Computed values

| Crystal | Symmetry | Case | Theory | Cell volume per atom [Å3/atom] |
|---|---|---|---|---|
| ScBiO4 | #65 | -0.5% equibiaxial strain in (010) | vdW-DF3-opt1 | 12.9 |